Within DFT (PBEsol), rhombohedral Mg$_{5}$S$_{2}$Se$_{2}$Te (R3m) is found to have a K$_{0}$ of 48 GPa.

Within vdW-DF, monoclinic AgAuS$_{2}$ (C2/m) (remark: doubtful: it relaxed to a cell whose proportions differ from the given one's by over 8%) is found to have an average volume per atom of 23.4 Å³/atom.

rhombohedral Ag$_{2}$InSnSb$_{2}$ (R3m) ([0001] axis strained uniaxially by -0.75%) was studied in SCAN, where its theoretical band gap E$_{g}$ equals 0.00 eV.

Within r2SCAN meta-GGA, monoclinic Mg$_{2}$Ge$_{2}$As$_{3}$P (C2) is found to have an average electronic part of the relative permittivity of 9.576 and a directionally averaged long-wavelength refractive index of 3.095.

RhNi2Mg3 (P4/mmm) was studied in HSE06 hybrid DFT, where its near-Fermi-level density of states (DOS, window half-width ≈ 0.2 eV) equals 0.239 states/eV per atom.

Within r2SCAN meta-GGA, orthorhombic TaVIn (Imma) is found to have a lowest optical-branch frequency at the BZ center (negative for an imaginary mode) of 43.67 cm^-1.

cubic KNaTa$_{2}$O$_{6}$ (Fm$\bar{3}$m) was studied in HSE06 hybrid DFT, where its theoretical min. direct gap equals 3.606 eV.

Pd3Cd2 (I4/mmm) was studied in optB88-vdW, where its near-Fermi-level density of states (DOS, window half-width ≈ 0.2 eV) equals 0.302 states/eV per atom.

Within r2SCAN meta-GGA, LaZr2Ir2 (I4/mmm) (at 3 GPa) is found to have an average volume per atom of 22.3 Å³/atom.

rhombohedral NaPt$_{2}$Se$_{3}$ (R$\bar{3}$m) was studied in r2SCAN meta-GGA (remark: without LO-TO splitting), where its highest optical phonon frequency at Γ equals 225 cm^-1.

Ti2C (P-3m1) was studied in HSE06 hybrid DFT, where its average volume per atom equals 13.1 Å³/atom.

monoclinic Ga$_{2}$AlB$_{3}$N$_{2}$P$_{4}$ (Cm) (-0.75% (001) biaxial strain) was studied in r²SCANh, where its theoretical band gap E$_{g}$ equals 0.97 eV.